ScGeSb3Te7 in P3m1 by hybrid DFT (HSE06) -> calculated largest gap near EF 0.606 eV, calculated HOMO-LUMO gap 0.606 eV
IrRh2Al3 in P4/mmm, neutral Ir vacancy, 24-atom cell, from the pure elements by hybrid DFT (HSE06) (remark: doubtful: it includes the strain energy of another functional's geometry) -> ΔEf 2.46 eV
Sr2In3 in Fdd2, neutral In vacancy (10-fold site), 30-atom cell by DFT (r2SCAN) -> density of states within about 0.4 eV of the Fermi energy 0.513 states/eV per atom
LaTl5Te4 in #12 by hybrid DFT (HSE06) -> calculated Eg 1.36 eV
Li2NiO2, slab cut parallel to the (0001) plane, approx. thickness 10 Å, Ag instead of the outermost Li by hybrid DFT (HSE06) -> density of states within about 0.2 eV of the Fermi energy 0.138 states/eV per atom, spin polarisation of the electronic states near the Fermi level 75.37 %, largest atomic spin magnetic moment 1.652 μ_B
Pd13Te3 in Fd-3m, Cu substituting for Pd (next to 1 Te), 1 in 26 by DFT (PBEsol) -> density of states within about 0.4 eV of the Fermi energy 0.603 states/eV per atom
LaRuIrP2 in #129, (100) surface, 4.2 Å thick layer by DFT (PBEsol) -> work function Φ 3.80 eV
K3HfTa2O9 in #164, neutral vacant potassium site (site 1 of 2), supercell size: 45 atoms by r2SCAN-L -> density of states within about 0.4 eV of the Fermi energy 0.461 states/eV per atom